First-principles data

## Ba2 Mg1 S5 Sn1 [Cmc2₁, No. 36]
r²SCAN+rVV10 results
rms atomic displacement of barium per Cartesian direction at 298 K: 0.105 Å
rms atomic displacement of magnesium per Cartesian direction at 298 K: 0.119 Å
rms atomic displacement of tin per Cartesian direction at 298 K: 0.104 Å
rms atomic displacement of sulfur per Cartesian direction at 298 K: 0.115 Å

## C1 Cs3 O8 V1 [Cm, No. 8]
r2SCAN results
rms atomic displacement of cesium per Cartesian direction at 298 K: 0.162 Å
rms atomic displacement of vanadium per Cartesian direction at 298 K: 0.127 Å
rms atomic displacement of carbon per Cartesian direction at 298 K: 0.134 Å
rms atomic displacement of oxygen per Cartesian direction at 298 K: 0.157 Å

## Nb1 O6 V2 [P1, No. 1]
r²SCAN+U results
rms atomic displacement of niobium per Cartesian direction at 298 K: 0.058 Å
rms atomic displacement of vanadium per Cartesian direction at 298 K: 0.060 Å
rms atomic displacement of oxygen per Cartesian direction at 298 K: 0.079 Å

## NaZn(CO₃)(OH) [Pc, No. 7]
r2SCAN results
rms atomic displacement of sodium per Cartesian direction at 298 K: 0.137 Å
rms atomic displacement of zinc per Cartesian direction at 298 K: 0.108 Å
rms atomic displacement of hydrogen per Cartesian direction at 298 K: 0.156 Å
rms atomic displacement of carbon per Cartesian direction at 298 K: 0.103 Å
rms atomic displacement of oxygen per Cartesian direction at 298 K: 0.119 Å

## orthorhombic CsH₂AsO₄
r2SCAN results
rms atomic displacement of cesium per Cartesian direction at 298 K: 0.165 Å
rms atomic displacement of hydrogen per Cartesian direction at 298 K: 0.187 Å
rms atomic displacement of arsenic per Cartesian direction at 298 K: 0.141 Å
rms atomic displacement of oxygen per Cartesian direction at 298 K: 0.171 Å

## Ca4 O19 Ta6 [I23, No. 197]
r2SCAN results
rms atomic displacement of calcium per Cartesian direction at 298 K: 0.122 Å
rms atomic displacement of tantalum per Cartesian direction at 298 K: 0.095 Å
rms atomic displacement of oxygen per Cartesian direction at 298 K: 0.098 Å

## Ag2 Ba1 S4 Zr1 [I222, No. 23]
r²SCAN+rVV10 results
rms atomic displacement of silver per Cartesian direction at 298 K: 0.171 Å
rms atomic displacement of barium per Cartesian direction at 298 K: 0.124 Å
rms atomic displacement of zirconium per Cartesian direction at 298 K: 0.116 Å
rms atomic displacement of sulfur per Cartesian direction at 298 K: 0.129 Å

## In2 S2 Se2 Zn1 [C2, No. 5]
r²SCAN+rVV10 results
rms atomic displacement of zinc per Cartesian direction at 298 K: 0.120 Å
rms atomic displacement of indium per Cartesian direction at 298 K: 0.114 Å
rms atomic displacement of selenium per Cartesian direction at 298 K: 0.110 Å
rms atomic displacement of sulfur per Cartesian direction at 298 K: 0.112 Å

## Ga2 Ni1 Te4 [P1, No. 1]
r²SCAN+rVV10 results
rms atomic displacement of nickel per Cartesian direction at 298 K: 0.119 Å
rms atomic displacement of gallium per Cartesian direction at 298 K: 0.118 Å
rms atomic displacement of tellurium per Cartesian direction at 298 K: 0.114 Å

## Ag1 O6 Ru1 Sr2 [R3, No. 146]
r2SCAN results
rms atomic displacement of silver per Cartesian direction at 298 K: 0.093 Å
rms atomic displacement of strontium per Cartesian direction at 298 K: 0.114 Å
rms atomic displacement of ruthenium per Cartesian direction at 298 K: 0.081 Å
rms atomic displacement of oxygen per Cartesian direction at 298 K: 0.124 Å

## B1 Cu1 Hg2 S4 [I-4, No. 82]
r2SCAN results
rms atomic displacement of copper per Cartesian direction at 298 K: 0.125 Å
rms atomic displacement of mercury per Cartesian direction at 298 K: 0.148 Å
rms atomic displacement of boron per Cartesian direction at 298 K: 0.090 Å
rms atomic displacement of sulfur per Cartesian direction at 298 K: 0.098 Å

## NiSeO2 [P1]
r²SCAN+U results
rms atomic displacement of nickel per Cartesian direction at 298 K: 0.099 Å
rms atomic displacement of selenium per Cartesian direction at 298 K: 0.097 Å
rms atomic displacement of oxygen per Cartesian direction at 298 K: 0.110 Å

## As1 O2 [P-1, No. 2]
r²SCAN+rVV10 results
rms atomic displacement of arsenic per Cartesian direction at 298 K: 0.092 Å
rms atomic displacement of oxygen per Cartesian direction at 298 K: 0.108 Å

## Ag2 As1 Cu1 S4 [I-4, No. 82]
r2SCAN results
rms atomic displacement of silver per Cartesian direction at 298 K: 0.187 Å
rms atomic displacement of copper per Cartesian direction at 298 K: 0.149 Å
rms atomic displacement of arsenic per Cartesian direction at 298 K: 0.097 Å
rms atomic displacement of sulfur per Cartesian direction at 298 K: 0.127 Å

## Ag1 C4 Mg3 O12 [C2, No. 5]
r2SCAN results
rms atomic displacement of silver per Cartesian direction at 298 K: 0.092 Å
rms atomic displacement of magnesium per Cartesian direction at 298 K: 0.077 Å
rms atomic displacement of carbon per Cartesian direction at 298 K: 0.074 Å
rms atomic displacement of oxygen per Cartesian direction at 298 K: 0.092 Å

## Cd1 Cu2 S3 Si1 Te1 [Cm, No. 8]
r2SCAN results
rms atomic displacement of copper per Cartesian direction at 298 K: 0.131 Å
rms atomic displacement of cadmium per Cartesian direction at 298 K: 0.126 Å
rms atomic displacement of silicon per Cartesian direction at 298 K: 0.088 Å
rms atomic displacement of tellurium per Cartesian direction at 298 K: 0.099 Å
rms atomic displacement of sulfur per Cartesian direction at 298 K: 0.098 Å

## PdSi4P4 [P1]
r2SCAN results
rms atomic displacement of palladium per Cartesian direction at 298 K: 0.078 Å
rms atomic displacement of silicon per Cartesian direction at 298 K: 0.079 Å
rms atomic displacement of phosphorus per Cartesian direction at 298 K: 0.077 Å

## Na₂S₄O₆·2H₂O [C2, No. 5]
r2SCAN results
rms atomic displacement of sodium per Cartesian direction at 298 K: 0.151 Å
rms atomic displacement of hydrogen per Cartesian direction at 298 K: 0.266 Å
rms atomic displacement of sulfur per Cartesian direction at 298 K: 0.142 Å
rms atomic displacement of oxygen per Cartesian direction at 298 K: 0.169 Å

## gittinsite (CaZrSi₂O₇)
r2SCAN results
rms atomic displacement of calcium per Cartesian direction at 298 K: 0.099 Å
rms atomic displacement of zirconium per Cartesian direction at 298 K: 0.060 Å
rms atomic displacement of silicon per Cartesian direction at 298 K: 0.063 Å
rms atomic displacement of oxygen per Cartesian direction at 298 K: 0.087 Å

## Ag1 Cu1 P1 Se4 [I-4, No. 82]
r²SCAN+rVV10 results
rms atomic displacement of silver per Cartesian direction at 298 K: 0.191 Å
rms atomic displacement of copper per Cartesian direction at 298 K: 0.150 Å
rms atomic displacement of phosphorus per Cartesian direction at 298 K: 0.126 Å
rms atomic displacement of selenium per Cartesian direction at 298 K: 0.149 Å

## Ag2 Be1 Ge1 Se4 [I-4, No. 82]
r2SCAN results
rms atomic displacement of silver per Cartesian direction at 298 K: 0.171 Å
rms atomic displacement of beryllium per Cartesian direction at 298 K: 0.118 Å
rms atomic displacement of germanium per Cartesian direction at 298 K: 0.100 Å
rms atomic displacement of selenium per Cartesian direction at 298 K: 0.116 Å

## Ga1 In1 Mg1 Se4 [I-4, No. 82]
r²SCAN+rVV10 results
rms atomic displacement of magnesium per Cartesian direction at 298 K: 0.125 Å
rms atomic displacement of indium per Cartesian direction at 298 K: 0.116 Å
rms atomic displacement of gallium per Cartesian direction at 298 K: 0.117 Å
rms atomic displacement of selenium per Cartesian direction at 298 K: 0.116 Å

## Ga2Se2S [Cc]
r2SCAN results
rms atomic displacement of gallium per Cartesian direction at 298 K: 0.104 Å
rms atomic displacement of selenium per Cartesian direction at 298 K: 0.100 Å
rms atomic displacement of sulfur per Cartesian direction at 298 K: 0.123 Å

## Mg4 Se1 Te3 [R3m, No. 160]
r²SCAN+rVV10 results
rms atomic displacement of magnesium per Cartesian direction at 298 K: 0.141 Å
rms atomic displacement of tellurium per Cartesian direction at 298 K: 0.134 Å
rms atomic displacement of selenium per Cartesian direction at 298 K: 0.122 Å

## Al4 Ge1 S7 [Pmn2₁, No. 31]
r2SCAN results
rms atomic displacement of aluminum per Cartesian direction at 298 K: 0.108 Å
rms atomic displacement of germanium per Cartesian direction at 298 K: 0.126 Å
rms atomic displacement of sulfur per Cartesian direction at 298 K: 0.142 Å

## B4 Mo3 O12 Sr1 [P1, No. 1]
r²SCAN+U results
rms atomic displacement of strontium per Cartesian direction at 298 K: 0.087 Å
rms atomic displacement of molybdenum per Cartesian direction at 298 K: 0.061 Å
rms atomic displacement of boron per Cartesian direction at 298 K: 0.074 Å
rms atomic displacement of oxygen per Cartesian direction at 298 K: 0.090 Å

## Ag2 Ba1 F8 [I-4, No. 82]
r2SCAN results
rms atomic displacement of silver per Cartesian direction at 298 K: 0.145 Å
rms atomic displacement of barium per Cartesian direction at 298 K: 0.138 Å
rms atomic displacement of fluorine per Cartesian direction at 298 K: 0.188 Å

## K1 O12 P3 Sn4 [R3c, No. 161]
r2SCAN results
rms atomic displacement of potassium per Cartesian direction at 298 K: 0.125 Å
rms atomic displacement of tin per Cartesian direction at 298 K: 0.130 Å
rms atomic displacement of phosphorus per Cartesian direction at 298 K: 0.110 Å
rms atomic displacement of oxygen per Cartesian direction at 298 K: 0.138 Å

## BaB2S3O13 [Pnma]
r2SCAN results
rms atomic displacement of barium per Cartesian direction at 298 K: 0.092 Å
rms atomic displacement of boron per Cartesian direction at 298 K: 0.092 Å
rms atomic displacement of sulfur per Cartesian direction at 298 K: 0.088 Å
rms atomic displacement of oxygen per Cartesian direction at 298 K: 0.115 Å

## CuAlSe2 [R3m]
r2SCAN results
rms atomic displacement of copper per Cartesian direction at 298 K: 0.161 Å
rms atomic displacement of aluminum per Cartesian direction at 298 K: 0.105 Å
rms atomic displacement of selenium per Cartesian direction at 298 K: 0.106 Å

## Ag1 Al1 Sn1 Te4 [I-4, No. 82]
r²SCAN+rVV10 results
rms atomic displacement of silver per Cartesian direction at 298 K: 0.158 Å
rms atomic displacement of aluminum per Cartesian direction at 298 K: 0.130 Å
rms atomic displacement of tin per Cartesian direction at 298 K: 0.119 Å
rms atomic displacement of tellurium per Cartesian direction at 298 K: 0.127 Å

## B2 Ba3 N4 [P2₁2₁2₁, No. 19]
r2SCAN results
rms atomic displacement of barium per Cartesian direction at 298 K: 0.103 Å
rms atomic displacement of boron per Cartesian direction at 298 K: 0.100 Å
rms atomic displacement of nitrogen per Cartesian direction at 298 K: 0.123 Å